Simulation summary

Calculations on an O atom (of a hydroxyl; neighbours Ga at 1.86 Å (which has 4 O), In at 2.14 Å (5 O); H at 1.038 Å; 1.04 Å from the defect) at interstitial H (charge +1; as a hydroxyl; nearest metals Ga at 2.4 Å, In at 2.7 Å, Ga at 2.8 Å, In at 2.9 Å and In at 3.1 Å) in amorphous In-Ga-O with In:Ga = 1:1 (smeared by 1 eV, energy axis anchored to the peak position measured for ZnO) with LAK with a full core hole on r2SCAN geometries (remark: such values missed their lab check; a learned potential made the glass; includes a lasting rearrangement of the glass) yield a X-ray absorption onset E_onset at the O K edge (0.25 Mb criterion) of 533.02 eV, an O K-edge XAS centroid (528–548 eV) of 539.79 eV, an energy position of peak 1 of 4 in the O K-edge X-ray absorption near-edge structure of 534.7 eV, an O K-edge XAS peak position (peak 2 of 4) of 537.6 eV, a photon energy at the 3rd of 4 O K-edge absorption maxima of 540.5 eV and an energy of the 4th of 4 peaks in the oxygen K-edge X-ray absorption spectrum of 543.9 eV.
With r2SCAN with a full core hole, we obtain for an O atom (of a hydroxyl; neighbours Ga at 1.87 Å (which has 4 O), Zn at 2.00 Å (4 O); H at 0.989 Å; 0.99 Å from the defect) at interstitial H (charge +1; as a hydroxyl; nearest metals Ga at 2.3 Å, Zn at 2.4 Å, Zn at 2.5 Å, Ga at 2.6 Å and Zn at 3.2 Å) in a-InGaZnO4 (cooling rate 3 K/ps) (smeared by 1 eV, energy axis anchored to the peak position measured for ZnO) (remark: such values missed their lab check; a learned potential made the glass) a X-ray absorption onset E_onset at the O K edge (0.25 Mb criterion) of 533.89 eV, an O K-edge XAS centroid (528–548 eV) of 539.51 eV, an energy position of peak 1 of 3 in the O K-edge X-ray absorption near-edge structure of 536.0 eV, an O K-edge XAS peak position (peak 2 of 3) of 538.9 eV and a photon energy at the 3rd of 3 O K-edge absorption maxima of 546.5 eV.
With LAK with a full core hole on r2SCAN geometries, we obtain for an O atom (of a hydroxyl; neighbours Zn at 2.01 Å (which has 4 O), In at 2.29 Å (6 O), In at 2.40 Å (5 O); H at 0.993 Å; 0.99 Å from the defect) at interstitial H (charge +1; as a hydroxyl; nearest metals Zn at 2.3 Å, Zn at 2.3 Å, In at 2.6 Å, Ga at 2.8 Å and In at 3.0 Å) in amorphous In-Ga-Zn oxide (In:Ga:Zn = 2:1:1) (1 eV broadening, energy scale calibrated to ZnO's measured peak) (remark: such values missed their lab check; a learned potential made the glass) a X-ray absorption onset E_onset at the O K edge (0.25 Mb criterion) of 533.45 eV, an O K-edge XAS centroid (528–548 eV) of 538.98 eV, an energy position of peak 1 of 2 in the O K-edge X-ray absorption near-edge structure of 535.4 eV and an O K-edge XAS peak position (peak 2 of 2) of 539.3 eV.
With LAK with a full core hole on r2SCAN geometries, we obtain for an O atom (neighbours In at 1.99 Å (which has 5 O), In at 2.06 Å (6 O), In at 2.11 Å (6 O)) in amorphous-phase In2O3 (defect-free quenched configuration #3, spectral broadening 1 eV, measured ZnO peak used as the energy calibration standard) (remark: such values missed their lab check; a learned potential made the glass) a X-ray absorption onset E_onset at the O K edge (0.25 Mb criterion) of 531.56 eV, an O K-edge XAS centroid (528–548 eV) of 538.52 eV, an energy position of peak 1 of 4 in the O K-edge X-ray absorption near-edge structure of 533.2 eV, an O K-edge XAS peak position (peak 2 of 4) of 536.2 eV, a photon energy at the 3rd of 4 O K-edge absorption maxima of 538.0 eV and an energy of the 4th of 4 peaks in the oxygen K-edge X-ray absorption spectrum of 545.5 eV.
Calculations on an O atom (neighbours Ga at 1.85 Å (which has 4 O), Ga at 1.85 Å (4 O), Ga at 2.02 Å (5 O)) in amorphous-phase Ga2O3 (defect-free quenched configuration #2, spectral broadening 1 eV, measured ZnO peak used as the energy calibration standard) with r2SCAN with a full core hole (remark: such values missed their lab check; a learned potential made the glass) yield a X-ray absorption onset E_onset at the O K edge (0.25 Mb criterion) of 532.74 eV, an O K-edge XAS centroid (528–548 eV) of 538.88 eV, an energy position of peak 1 of 2 in the O K-edge X-ray absorption near-edge structure of 534.2 eV and an O K-edge XAS peak position (peak 2 of 2) of 541.8 eV.
With LAK with a full core hole on r2SCAN geometries, we obtain for an O atom (of a hydroxyl; neighbours In at 2.12 Å (which has 6 O), In at 2.12 Å (5 O), In at 2.38 Å (6 O); H at 0.978 Å; 0.98 Å from the defect) at interstitial H (charge +1; as a hydroxyl; nearest metals In at 2.3 Å, In at 2.6 Å, Zn at 2.6 Å, In at 2.6 Å and In at 2.8 Å) in amorphous multicomponent oxide with In, Ga and Zn cations in a mole ratio of 4:1:1 (smeared by 1 eV, energy axis anchored to the peak position measured for ZnO) (remark: such values missed their lab check; a learned potential made the glass) a X-ray absorption onset E_onset at the O K edge (0.25 Mb criterion) of 533.36 eV, an O K-edge XAS centroid (528–548 eV) of 539.45 eV, an energy position of peak 1 of 2 in the O K-edge X-ray absorption near-edge structure of 535.5 eV and an O K-edge XAS peak position (peak 2 of 2) of 539.8 eV.
With LAK with a full core hole on r2SCAN geometries, we obtain for an O atom (neighbours Ga at 1.82 Å (which has 4 O), Zn at 1.93 Å (4 O), In at 2.18 Å (6 O), Zn at 2.37 Å (5 O)) in amorphous In-Ga-Zn oxide (In:Ga:Zn = 1:2:1) (defect-free, quenched sample 3, 1 eV broadening, energy scale calibrated to ZnO's measured peak) (remark: such values missed their lab check; a learned potential made the glass) a X-ray absorption onset E_onset at the O K edge (0.25 Mb criterion) of 532.14 eV, an O K-edge XAS centroid (528–548 eV) of 538.61 eV, an energy position of peak 1 of 4 in the O K-edge X-ray absorption near-edge structure of 533.5 eV, an O K-edge XAS peak position (peak 2 of 4) of 535.5 eV, a photon energy at the 3rd of 4 O K-edge absorption maxima of 537.7 eV and an energy of the 4th of 4 peaks in the oxygen K-edge X-ray absorption spectrum of 545.6 eV.
Calculations on an O atom (neighbours Ga at 1.89 Å (which has 5 O), Zn at 1.98 Å (4 O), In at 2.11 Å (6 O), Zn at 2.48 Å (6 O)) in amorphous In-Ga-Zn oxide (In:Ga:Zn = 1:3:6) (defect-free, quenched sample 4, 1 eV broadening, energy scale calibrated to ZnO's measured peak) with r2SCAN with a full core hole (remark: such values missed their lab check; a learned potential made the glass) yield a X-ray absorption onset E_onset at the O K edge (0.25 Mb criterion) of 532.40 eV, an O K-edge XAS centroid (528–548 eV) of 538.40 eV, an energy position of peak 1 of 3 in the O K-edge X-ray absorption near-edge structure of 534.3 eV, an O K-edge XAS peak position (peak 2 of 3) of 537.1 eV and a photon energy at the 3rd of 3 O K-edge absorption maxima of 540.8 eV.
Calculations on an O atom (neighbours Ga at 1.91 Å (which has 5 O), Zn at 1.94 Å (4 O), In at 2.02 Å (5 O)) in amorphous multicomponent oxide with In, Ga and Zn cations in a mole ratio of 1:3:2 (defect-free quenched configuration #1, spectral broadening 1 eV, measured ZnO peak used as the energy calibration standard) with r2SCAN with a full core hole (remark: such values missed their lab check; a learned potential made the glass) yield a X-ray absorption onset E_onset at the O K edge (0.25 Mb criterion) of 531.13 eV, an O K-edge XAS centroid (528–548 eV) of 538.77 eV, an energy position of peak 1 of 2 in the O K-edge X-ray absorption near-edge structure of 534.9 eV and an O K-edge XAS peak position (peak 2 of 2) of 539.6 eV.
With r2SCAN with half a core hole, we obtain for an O atom (neighbours In at 2.05 Å (which has 5 O), In at 2.05 Å (5 O), In at 2.08 Å (6 O)) in amorphous In-Zn oxide (In:Zn = 1:1) (defect-free, quenched sample 2, 1 eV broadening, energy scale calibrated to ZnO's measured peak) (remark: such values missed their lab check; a learned potential made the glass) a X-ray absorption onset E_onset at the O K edge (0.25 Mb criterion) of 531.59 eV, an O K-edge XAS centroid (528–548 eV) of 538.64 eV, an energy position of peak 1 of 2 in the O K-edge X-ray absorption near-edge structure of 538.6 eV and an O K-edge XAS peak position (peak 2 of 2) of 545.1 eV.
Calculations on the mean spectrum of 8 random O atoms in amorphous In-Ga-O with In:Ga = 3:1 (defect-free quenched configuration #2, spectral broadening 1 eV, measured ZnO peak used as the energy calibration standard) with r2SCAN with a full core hole (remark: such values missed their lab check; a learned potential made the glass) yield a X-ray absorption onset E_onset at the O K edge (0.25 Mb criterion) of 531.65 eV, an O K-edge XAS centroid (528–548 eV) of 538.21 eV, an energy position of peak 1 of 2 in the O K-edge X-ray absorption near-edge structure of 533.4 eV and an O K-edge XAS peak position (peak 2 of 2) of 537.4 eV.
Calculations on an O atom (neighbours Zn at 2.00 Å (which has 4 O), In at 2.10 Å (5 O), In at 2.11 Å (6 O), Zn at 2.13 Å (4 O); 2.59 Å from the defect) at an O vacancy (charge 0; the missing O was bonded to 2 In and 2 Zn; nearest metals In at 1.4 Å, Zn at 2.2 Å, Zn at 2.6 Å, Zn at 2.6 Å and In at 2.7 Å) in amorphous multicomponent oxide with In, Ga and Zn cations in a mole ratio of 5:1:6 (smeared by 1 eV, energy axis anchored to the peak position measured for ZnO) with r2SCAN with half a core hole (remark: such values missed their lab check; a learned potential made the glass) yield a X-ray absorption onset E_onset at the O K edge (0.25 Mb criterion) of 531.22 eV, an O K-edge XAS centroid (528–548 eV) of 538.81 eV, an energy position of peak 1 of 3 in the O K-edge X-ray absorption near-edge structure of 534.1 eV, an O K-edge XAS peak position (peak 2 of 3) of 539.6 eV and a photon energy at the 3rd of 3 O K-edge absorption maxima of 545.5 eV.
With r2SCAN with a full core hole, we obtain for an O atom (neighbours Ga at 1.86 Å (which has 4 O), Zn at 1.90 Å (4 O), Zn at 1.96 Å (4 O), Zn at 2.09 Å (5 O)) in amorphous multicomponent oxide with In, Ga and Zn cations in a mole ratio of 1:1:4 (defect-free quenched configuration #1, spectral broadening 1 eV, measured ZnO peak used as the energy calibration standard) (remark: such values missed their lab check; a learned potential made the glass) a X-ray absorption onset E_onset at the O K edge (0.25 Mb criterion) of 532.98 eV, an O K-edge XAS centroid (528–548 eV) of 538.85 eV, an energy position of peak 1 of 3 in the O K-edge X-ray absorption near-edge structure of 536.5 eV, an O K-edge XAS peak position (peak 2 of 3) of 538.1 eV and a photon energy at the 3rd of 3 O K-edge absorption maxima of 543.2 eV.
With r2SCAN with a full core hole, we obtain for an O atom (neighbours Zn at 1.98 Å (which has 4 O), Zn at 1.99 Å (4 O), In at 2.24 Å (6 O), In at 2.38 Å (6 O)) in amorphous multicomponent oxide with In, Ga and Zn cations in a mole ratio of 5:1:3 (defect-free quenched configuration #1, spectral broadening 1 eV, measured ZnO peak used as the energy calibration standard) (remark: such values missed their lab check; a learned potential made the glass) a X-ray absorption onset E_onset at the O K edge (0.25 Mb criterion) of 531.46 eV, an O K-edge XAS centroid (528–548 eV) of 538.11 eV, an energy position of peak 1 of 4 in the O K-edge X-ray absorption near-edge structure of 533.5 eV, an O K-edge XAS peak position (peak 2 of 4) of 536.4 eV, a photon energy at the 3rd of 4 O K-edge absorption maxima of 537.9 eV and an energy of the 4th of 4 peaks in the oxygen K-edge X-ray absorption spectrum of 542.8 eV.
Calculations on an O atom (neighbours Zn at 1.93 Å (which has 4 O), Zn at 2.02 Å (4 O), In at 2.06 Å (5 O)) in amorphous multicomponent oxide with In, Ga and Zn cations in a mole ratio of 4:2:3 (defect-free quenched configuration #1, spectral broadening 1 eV, measured ZnO peak used as the energy calibration standard) with LAK with a full core hole on r2SCAN geometries (remark: such values missed their lab check; a learned potential made the glass) yield a X-ray absorption onset E_onset at the O K edge (0.25 Mb criterion) of 531.07 eV, an O K-edge XAS centroid (528–548 eV) of 538.40 eV, an energy position of peak 1 of 3 in the O K-edge X-ray absorption near-edge structure of 534.2 eV, an O K-edge XAS peak position (peak 2 of 3) of 541.2 eV and a photon energy at the 3rd of 3 O K-edge absorption maxima of 546.4 eV.
Calculations on an O atom (neighbours Zn at 2.02 Å (which has 4 O), Zn at 2.03 Å (4 O), In at 2.19 Å (6 O), In at 2.19 Å (6 O)) in amorphous multicomponent oxide with In, Ga and Zn cations in a mole ratio of 2:1:2 (defect-free quenched configuration #2, spectral broadening 1 eV, measured ZnO peak used as the energy calibration standard) with LAK with a full core hole on r2SCAN geometries (remark: such values missed their lab check; a learned potential made the glass) yield a X-ray absorption onset E_onset at the O K edge (0.25 Mb criterion) of 531.82 eV, an O K-edge XAS centroid (528–548 eV) of 538.20 eV, an energy position of peak 1 of 3 in the O K-edge X-ray absorption near-edge structure of 533.9 eV, an O K-edge XAS peak position (peak 2 of 3) of 537.8 eV and a photon energy at the 3rd of 3 O K-edge absorption maxima of 541.1 eV.
With r2SCAN with half a core hole, we obtain for an O atom (neighbours Ga at 1.89 Å (which has 3 O), Zn at 1.98 Å (4 O), Zn at 2.07 Å (4 O), In at 2.27 Å (6 O); 2.43 Å from the defect) at an O vacancy (charge 0; the missing O was bonded to 2 Ga and 1 Zn; nearest metals Ga at 1.4 Å, Ga at 1.4 Å, Zn at 2.1 Å, In at 3.1 Å and Zn at 3.2 Å) in amorphous multicomponent oxide with In, Ga and Zn cations in a mole ratio of 1:1:2 (smeared by 1 eV, energy axis anchored to the peak position measured for ZnO) (remark: such values missed their lab check; a learned potential made the glass) a X-ray absorption onset E_onset at the O K edge (0.25 Mb criterion) of 531.94 eV, an O K-edge XAS centroid (528–548 eV) of 538.76 eV, an energy position of peak 1 of 3 in the O K-edge X-ray absorption near-edge structure of 534.0 eV, an O K-edge XAS peak position (peak 2 of 3) of 536.1 eV and a photon energy at the 3rd of 3 O K-edge absorption maxima of 544.4 eV.
With r2SCAN with half a core hole, we obtain for an O atom (neighbours In at 2.08 Å (which has 5 O), In at 2.20 Å (5 O), In at 2.27 Å (6 O)) in amorphous multicomponent oxide with In, Ga and Zn cations in a mole ratio of 10:1:1 (defect-free quenched configuration #1, spectral broadening 1 eV, measured ZnO peak used as the energy calibration standard) (remark: such values missed their lab check; a learned potential made the glass) a X-ray absorption onset E_onset at the O K edge (0.25 Mb criterion) of 530.90 eV, an O K-edge XAS centroid (528–548 eV) of 538.03 eV, an energy position of peak 1 of 4 in the O K-edge X-ray absorption near-edge structure of 533.0 eV, an O K-edge XAS peak position (peak 2 of 4) of 538.3 eV, a photon energy at the 3rd of 4 O K-edge absorption maxima of 543.6 eV and an energy of the 4th of 4 peaks in the oxygen K-edge X-ray absorption spectrum of 546.2 eV.
Calculations on an O atom (neighbours Zn at 1.94 Å (which has 4 O), Zn at 2.01 Å (4 O), Zn at 2.03 Å (4 O), In at 2.06 Å (5 O)) in amorphous In-Zn-O with In:Zn = 1:3 (quench 3, defect-free, rearranged to lower energy, 1 eV broadening, energies calibrated to expt. ZnO peak) with LAK with a full core hole on r2SCAN geometries (remark: such values missed their lab check; a learned potential made the glass) yield a X-ray absorption onset E_onset at the O K edge (0.25 Mb criterion) of 531.68 eV, an O K-edge XAS centroid (528–548 eV) of 538.85 eV, an energy position of peak 1 of 4 in the O K-edge X-ray absorption near-edge structure of 533.7 eV, an O K-edge XAS peak position (peak 2 of 4) of 538.8 eV, a photon energy at the 3rd of 4 O K-edge absorption maxima of 543.1 eV and an energy of the 4th of 4 peaks in the oxygen K-edge X-ray absorption spectrum of 547.2 eV.